Calculations on perovskite-type SrHfO3 with 1 Ca on the Hf sublattice and 1 vacancy on the O sublattice per 8 formula units (lowest arrangement found, stress-free, space group P1, pseudocubic axes a ≤ b ≤ c) with PBEsol on r2SCAN+rVV10 geometries (remark: this method missed its lab check) yield an optical permittivity along a of 4.33, an optical permittivity along b of 4.29 and an optical permittivity along c of 4.27.

With PBEsol on r2SCAN+rVV10 geometries, we obtain for a (110) superlattice of rock-salt MgO and CaO (2 and 2 cation planes in turn, stress-free, space group Pmmn, pseudocubic axes a ≤ b) (remark: this method missed its lab check) an optical permittivity along a of 3.62, an optical permittivity along b of 3.62 and an optical permittivity along c of 3.69.

With DFT (LDA), we obtain for rutile-type TiO2 with 2 substitutional Y on the Ti sublattice and 1 vacancy on the O sublattice per 12-formula-unit cell (lowest arrangement found, stress-free, space group P1, the ideal rutile cell's axes a ≤ b) (remark: the same calculation in PBEsol on the r2SCAN+rVV10 structure missed its lab check; the rutile cell can't hold a distortion that may lower it) an optical permittivity along a of 5.96, an optical permittivity along b of 5.99 and an optical permittivity along c of 6.64.

Calculations on anatase TiO2 with 2 Ti replaced by Ge in a supercell of 8 formula units (one quasi-random cell, stress-free, space group C2/m, the ideal anatase cell's axes a ≤ b) with PBEsol on r2SCAN+rVV10 geometries (remark: this method missed its lab check) yield an optical permittivity along a of 6.06, an optical permittivity along b of 6.04 and an optical permittivity along c of 5.81.

Calculations on perovskite-type SrTiO3 with 2 Ta on the Ti sublattice and 1 vacancy on the Sr sublattice per 8 formula units (lowest arrangement found, stress-free, space group P2, pseudocubic axes a ≤ b ≤ c) with PBEsol on r2SCAN+rVV10 geometries (remark: this method missed its lab check) yield an optical permittivity along a of 5.93, an optical permittivity along b of 5.99 and an optical permittivity along c of 5.70.

With DFT-PBEsol, we obtain for a Ruddlesden-Popper Sr2TiO4 supercell (4 f.u.) containing 1 La on the Sr sublattice and 1 Sc on the Ti sublattice (lowest arrangement found, stress-free, space group P1, the ideal Ruddlesden-Popper cell's axes a ≤ b) (remark: the same calculation in PBEsol on the r2SCAN+rVV10 structure missed its lab check) an optical permittivity along a of 4.92, an optical permittivity along b of 4.95 and an optical permittivity along c of 4.74.

With PBEsol on r2SCAN+rVV10 geometries, we obtain for BaZrO3 (perovskite) ((001) film at -3% biaxial strain, space group I4/mcm, pseudocubic axes a ≤ b) (remark: this method missed its lab check) an optical permittivity along a of 4.95, an optical permittivity along b of 4.96 and an optical permittivity along c of 4.98.

With DFT (LDA), we obtain for TiO2 with a rutile-type crystal structure ((100) film strained 25% of the way to the lattice of IrO2, space group P42/mnm, the ideal rutile cell's axes) (remark: the same calculation in PBEsol on the r2SCAN+rVV10 structure missed its lab check) an optical permittivity along a of 7.60, an optical permittivity along b of 7.61 and an optical permittivity along c of 8.91.

With PBEsol on r2SCAN+rVV10 geometries, we obtain for the 8-formula-unit BaTiO3 perovskite supercell with 1 Mg substituted for Ba (stress-free, space group P4mm, pseudocubic axes a ≤ b ≤ c) (remark: this method missed its lab check) an optical permittivity along a of 6.01, an optical permittivity along b of 6.01 and an optical permittivity along c of 5.24.

Calculations on rutile TiO2 with 1 Ba for Ti and 2 interstitial H in 8 formula units (lowest arrangement found, stress-free, space group Cm, the ideal rutile cell's axes a ≤ b) with DFT (LDA) (remark: the same calculation in PBEsol on the r2SCAN+rVV10 structure missed its lab check; the rutile cell is partly reconstructed) yield an optical permittivity along a of 5.45, an optical permittivity along b of 5.74 and an optical permittivity along c of 6.01.

Calculations on a (111) SrTiO3/LaScO3 perovskite SL (3 and 1 cation planes in turn, stress-free, space group P1, pseudocubic axes a ≤ b ≤ c) with DFT (LDA) (remark: the same calculation in PBEsol on the r2SCAN+rVV10 structure missed its lab check) yield an optical permittivity along a of 5.77, an optical permittivity along b of 5.81 and an optical permittivity along c of 5.77.

With PBEsol on r2SCAN+rVV10 geometries, we obtain for TiO2:Sn (rutile, 1 Sn_Ti in 16 f.u.) (stress-free, space group Fmmm, the ideal rutile cell's axes a ≤ b) (remark: this method missed its lab check) an optical permittivity along a of 7.10, an optical permittivity along b of 7.10 and an optical permittivity along c of 8.45.

With PBEsol on r2SCAN+rVV10 geometries, we obtain for TiO2 (anatase, 8 f.u.) with Ti partially replaced by 3 Ga and 3 Ta (one quasi-random cell, stress-free, space group P1, the ideal anatase cell's axes a ≤ b) (remark: this method missed its lab check) an optical permittivity along a of 5.00, an optical permittivity along b of 5.31 and an optical permittivity along c of 4.72.

Calculations on rutile TiO2 with 1 Zr for Ti in 8 formula units ((110) film clamped to the lattice of SnO2, space group Cm, the ideal rutile cell's axes a ≤ b) with DFT (LDA) (remark: the same calculation in PBEsol on the r2SCAN+rVV10 structure missed its lab check; functionals give different space groups; for one orientation of the dopants) yield an optical permittivity along a of 6.56, an optical permittivity along b of 6.56 and an optical permittivity along c of 7.22.

With DFT-PBEsol, we obtain for (V, N) co-doped rutile TiO2 with 2 V replacing Ti and 2 N replacing O in 8 formula units (lowest arrangement found, stress-free, space group P1, the ideal rutile cell's axes a ≤ b) (remark: the same calculation in PBEsol on the r2SCAN+rVV10 structure missed its lab check) an optical permittivity along a of 8.01, an optical permittivity along b of 7.87 and an optical permittivity along c of 8.91.

With DFT (LDA), we obtain for LaLuO3 (perovskite) ((001) film at -2% biaxial strain, space group P21/m, pseudocubic axes a ≤ b) (remark: the same calculation in PBEsol on the r2SCAN+rVV10 structure missed its lab check) an optical permittivity along a of 4.75, an optical permittivity along b of 4.54 and an optical permittivity along c of 4.79.

With DFT-PBEsol, we obtain for oxygen-deficient Sc-doped rutile TiO2 (4 Ti-site Sc and 2 O vacancies in 8 f.u.) (lowest arrangement found, stress-free, space group P1, the ideal rutile cell's axes a ≤ b) (remark: the same calculation in PBEsol on the r2SCAN+rVV10 structure missed its lab check; the rutile cell is probably only metastable) an optical permittivity along a of 4.97, an optical permittivity along b of 5.36 and an optical permittivity along c of 5.41.

Calculations on rutile TiO2 with 1 Mg for Ti and 1 O vacancy in 16 formula units (lowest arrangement found, stress-free, space group Cm, the ideal rutile cell's axes a ≤ b) with DFT-PBEsol (remark: the same calculation in PBEsol on the r2SCAN+rVV10 structure missed its lab check) yield an optical permittivity along a of 6.55, an optical permittivity along b of 6.55 and an optical permittivity along c of 7.79.

Calculations on (Lu, F) co-doped rutile TiO2 with 1 Lu replacing Ti and 1 F replacing O in 8 formula units (lowest arrangement found, stress-free, space group Imm2, the ideal rutile cell's axes a ≤ b) with DFT-PBEsol (remark: the same calculation in PBEsol on the r2SCAN+rVV10 structure missed its lab check) yield an optical permittivity along a of 6.31, an optical permittivity along b of 6.31 and an optical permittivity along c of 7.26.

With PBEsol on r2SCAN+rVV10 geometries, we obtain for a rutile TiO2/SiO2 (001) superlattice (7 and 1 cation planes in turn, stress-free, space group C2/m, the ideal rutile cell's axes a ≤ b) (remark: this method missed its lab check) an optical permittivity along a of 6.78, an optical permittivity along b of 6.78 and an optical permittivity along c of 8.08.

With DFT (LDA), we obtain for Zn/F co-substituted anatase TiO2 with 1 Zn on the Ti sublattice and 2 F on the O sublattice per 8 f.u. (lowest arrangement found, stress-free, space group P-42m, the ideal anatase cell's axes a ≤ b) (remark: the same calculation in PBEsol on the r2SCAN+rVV10 structure missed its lab check) an optical permittivity along a of 5.93, an optical permittivity along b of 5.93 and an optical permittivity along c of 5.86.

Calculations on rutile TiO2 with 2 Al for Ti and 1 O vacancy in 8 formula units (lowest arrangement found, (110) film strained 50% of the way to the lattice of MoO2, space group Cm, the ideal rutile cell's axes a ≤ b) with DFT (LDA) (remark: the same calculation in PBEsol on the r2SCAN+rVV10 structure missed its lab check) yield an optical permittivity along a of 5.62, an optical permittivity along b of 5.62 and an optical permittivity along c of 6.65.

With DFT (LDA), we obtain for perovskite SrTiO3 with 1 Mg for Ti and 2 Nb for Ti in 4 formula units (lowest arrangement found, stress-free, space group P1, pseudocubic axes a ≤ b ≤ c) (remark: the same calculation in PBEsol on the r2SCAN+rVV10 structure missed its lab check) an optical permittivity along a of 5.18, an optical permittivity along b of 5.21 and an optical permittivity along c of 5.25.

Calculations on anatase-type TiO2 ((001) film at 0% biaxial strain, space group I41/amd, the ideal anatase cell's axes a ≤ b) with PBEsol on r2SCAN+rVV10 geometries (remark: this method missed its lab check) yield an optical permittivity along a of 6.88, an optical permittivity along b of 6.88 and an optical permittivity along c of 6.29.

With DFT (LDA), we obtain for a (110) SrTiO3/BaTiO3 perovskite SL (1 and 1 cation planes in turn, stress-free, space group Pm, pseudocubic axes a ≤ b) (remark: the same calculation in PBEsol on the r2SCAN+rVV10 structure missed its lab check) an optical permittivity along a of 6.28, an optical permittivity along b of 6.28 and an optical permittivity along c of 6.44.

Calculations on (La, F) co-doped rutile TiO2 with 1 La replacing Ti and 1 F replacing O in 8 formula units (lowest arrangement found, stress-free, space group P1, the ideal rutile cell's axes a ≤ b) with DFT-PBEsol (remark: the same calculation in PBEsol on the r2SCAN+rVV10 structure missed its lab check; the rutile cell is partly reconstructed) yield an optical permittivity along a of 5.43, an optical permittivity along b of 5.40 and an optical permittivity along c of 6.25.

With DFT-PBEsol, we obtain for rocksalt MgO ((001) film at +2% biaxial strain, space group I4/mmm, pseudocubic axes a ≤ b) (remark: the same calculation in PBEsol on the r2SCAN+rVV10 structure missed its lab check) an optical permittivity along a of 3.24, an optical permittivity along b of 3.24 and an optical permittivity along c of 3.16.

Calculations on perovskite SrTiO3 with 7 Ca for Sr in 8 formula units (one quasi-random cell, stress-free, space group Pm, pseudocubic axes a ≤ b ≤ c) with PBEsol on r2SCAN+rVV10 geometries (remark: this method missed its lab check) yield an optical permittivity along a of 6.29, an optical permittivity along b of 6.25 and an optical permittivity along c of 6.27.

With DFT (LDA), we obtain for the 8-formula-unit SrTiO3 perovskite supercell with 1 Hf substituted for Ti (stress-free, space group R3, pseudocubic axes a ≤ b ≤ c) (remark: the same calculation in PBEsol on the r2SCAN+rVV10 structure missed its lab check) an optical permittivity along a of 5.91, an optical permittivity along b of 5.91 and an optical permittivity along c of 5.91.

With DFT-PBEsol, we obtain for anatase TiO2 co-doped with 1 Er substituting for Ti and 1 interstitial H per 8 formula units (lowest arrangement found, stress-free, space group P1, the ideal anatase cell's axes a ≤ b) (remark: the same calculation in PBEsol on the r2SCAN+rVV10 structure missed its lab check) an optical permittivity along a of 5.93, an optical permittivity along b of 6.22 and an optical permittivity along c of 5.64.

With DFT (LDA), we obtain for rutile TiO2 with 2 Al for Ti and 1 O vacancy in 8 formula units (lowest arrangement found, (001) film clamped to the lattice of RuO2, space group Cm, the ideal rutile cell's axes a ≤ b) (remark: the same calculation in PBEsol on the r2SCAN+rVV10 structure missed its lab check) an optical permittivity along a of 5.75, an optical permittivity along b of 5.75 and an optical permittivity along c of 6.57.

With PBEsol on r2SCAN+rVV10 geometries, we obtain for TiO2:Zr (rutile, 1 Zr_Ti in 8 f.u.) ((101) film clamped to the lattice of IrO2, space group P-1, the ideal rutile cell's axes) (remark: this method missed its lab check; for one orientation of the dopants) an optical permittivity along a of 7.16, an optical permittivity along b of 6.88 and an optical permittivity along c of 8.17.